Computed values

C on Si's site near the interface of nitrided SiO2 on the polar faces of 4H-SiC, depth 1.9 Å in a-SiO2 from interface 2, C-face 4H-SiC(000-1)/nitrided SiO2, site bound to 4 O | TASK (remark: one site in one model; shallow levels aren't counted; includes a wider rearrangement of the stack; its rebonding leaves an atom further out short of a bond; involves a charge that breaks a bond of the interface's own) | stable charge with the Fermi level at the VBM of 4H-SiC: 1 e | stable charge with the Fermi level at the CBM of 4H-SiC: -2 e
CH3C(O)CHCCH2 adsorbed on Si-terminated IrSi(011) (axes b < a < c) precovered with 2.5 OH per nm², slab area 1.57 × 10⁻¹⁴ cm² per cell | RPBE//rev-vdW-DF2 (remark: the same calculation in rev-vdW-DF2 missed its lab check on clean surfaces) | adsorption energy (negative if bound): -1.32 eV | change in adsorption energy from the clean surface (positive if weaker): 0.22 eV
HfZrO4 (Pc), La on Hf's site next to Ti on Hf's site, an ordered alloy, in its lowest form at each charge | DD-r2SCAN (remark: the pair may not be bound; the supercell may bias an open shell's anisotropy; not checked against measurements) | lowest principal value of the elastic dipole (positive if it expands the crystal) (charge -2, Fermi level at the valence band top): 14.1 eV | middle principal value of the elastic dipole (positive if it expands the crystal) (charge -2, Fermi level at the valence band top): 20.8 eV | highest principal value of the elastic dipole (positive if it expands the crystal) (charge -2, Fermi level at the valence band top): 27.9 eV
the gas-phase dissociative electron attachment e⁻ + W(CO)3(N2) → W(CO)2(N2)⁻ + CO | CCSD(T)//ωB97X-D3(BJ) (remark: not checked against measurements) | thermochemical threshold energy at 0 K: 0.55 eV
amorphous HfO2 and amorphous SiO2 between TiN(001) electrodes with 1.7 more O per nm², O atom (bonded to 3 Hf at 1.98 to 2.45 Å; 2.7 Å from the defect's centre; 2.6 Å into the amorphous HfO2 from the electrode's outer plane) at a Ti vacancy (in the electrode's outer plane against the amorphous HfO2) in a stack | r2SCAN ΔSCF (remark: atoms' shifts narrowly missed their lab check; one small model of the interface; the stack has a lower, rebuilt form) | core-level O 1s binding-energy shift (relative to the same atom without the defect): -0.06 eV
gas-phase dissociative electron attachment e⁻ + LaCl3(NMe3) → LaCl2(NMe3)⁻ + Cl | B2GP-PLYP-D3(BJ)//ωB97X-D3(BJ) (remark: not checked against measurements; a ground state's spin is unsure) | thermochemical threshold energy at 0 K: 5.15 eV
amorphous In-Ga-O with In:Ga = 2:1, O atom (bonded to 1 In and 3 Ga; to 3 Ga without the defect; 3.64 Å from the defect) at an O vacancy holding one H (charge -1; as H on metal; the missing O was bonded to 2 In and 2 Ga; nearest metals In at 1.6 Å, In at 2.0 Å, Ga at 2.2 Å, Ga at 3.0 Å and Ga at 3.3 Å) | r²SCAN (remark: such values missed their lab check; a learned potential made the glass; it may ionize in a larger cell; metals trap two of the electrons, and in HSE06 such forms are almost never as stable as charge +1; includes a lasting rearrangement of the glass) | quadrupole coupling C_Q of ¹⁷O: -3.34 MHz | field-gradient asymmetry η: 0.56
2H-MoTe2 (P63/mmc), interstitial Ru | HSE06 (remark: a lower state may be missing; this method missed its lab check) | highest stable charge: 1 e
F1 Li1 (Fm-3m, cubic), under uniaxial tension along [100], all other stress components relaxed | r²SCAN | strain energy (at 1% tensile strain): 0.2 meV/atom | strain energy (at 2.5% tensile strain): 1.5 meV/atom | strain energy (at 5% tensile strain): 5.8 meV/atom | strain energy (at 7.5% tensile strain): 12.0 meV/atom
Ru diffusion along the coincidence interface of Cu(111) with two sheets of graphene, 12:13 interface supercell, layers twisted by 16.1°, graphene lattice strained -1.5% and -1.5% | RPBE+D4 (remark: the same calculation in r2SCAN missed its lab check; an idealized interface) | migration barrier of the pair of substitutional Ru and a vacancy on Cu sites (along [-101]): 1.21 eV | migration barrier of the pair of substitutional Ru and a vacancy on Cu sites (along [1-21]): 1.21 eV
α-cristobalite SiO2(101) with 4.9 single silanols per nm², band of the antisymmetric N-H stretch of NH2 bonded to Hf (one mode per cell) at the reacting site after the step O-HfBr3* + NH3 → O-HfBr2(NH2)* + HBr (earlier: HfBr4 binds at O-H and loses Br as HBr), 1.6 nm² cell | r2SCAN+rVV10 (remark: such values missed their lab check in r2SCAN+rVV10; the product may have lower forms) | harmonic wavenumber: 3564 cm-1 | anharmonic wavenumber (Morse estimate): 3407 cm-1 | harmonic wavenumber with D in place of H: 2625 cm-1
W on Ir(111)-supported pseudomorphic bilayer Pt (one adatom) | PBEsol (remark: the same calculation in r2SCAN+rVV10 missed its lab check on metal adatoms; the added element's arrangement is assumed) | adsorption energy from the free atom (negative if bound): -6.151 eV